First-principles data

compound  space group  method  remark  V/N [Å³ per atom]
Au1 Cu1 F6  P21/c  DFT (PBEsol)  -  14.2
TaNb2W6Al3  Immm  DFT (r2SCAN)  -  16.0
La1 Pd3 Sn1  Imma  DFT (PBEsol)  -  20.1
Zr3Ti5Co2Ag6  I4mm  DFT (PBEsol)  doubtful: it relaxed to a cell whose proportions differ from the given one's by over 8%  16.4
C1 Si2  P2/m  MACE-MPA-0 (machine-learned potential)  -  13.1
Hg1 S2 Se2 Zn3  C2  Stillinger-Weber (force field)  -  22.6
S1 Se7 Sn3 Ta1  Pm  BEEF-vdW  -  28.7
RbNaCuP  P21/m  hybrid DFT (HSE06)  -  26.6